{"compound": "monoclinic Au4Cu5Zn(010) surface", "space_group": "C2/m", "system": "7.7-Å-thick slab", "method": "HSE06", "calculated band gap [eV]": 0.0}
{"compound": "orthorhombic Al4Ga2La(100) surface", "space_group": "Cmmm", "system": "4.2-Å-thick slab", "method": "r2SCAN", "remark": "doubtful", "density of states within about 0.2 eV of the Fermi level [states/eV per atom]": 0.393}
{"compound": "cubic AuMg2Rh", "space_group": "Fm-3m", "system": "Rh_Mg⁰, 32-atom cell, μ_i = μ_i(pure element)", "method": "r2SCAN", "formation energy [eV]": 1.8}
{"compound": "tetragonal Hf3Mg5(110) surface", "space_group": "P4/mmm", "system": "11.0-Å-thick slab", "method": "PET-OMat-S (machine-learned potential)", "surface energy [J/m2]": 1.1}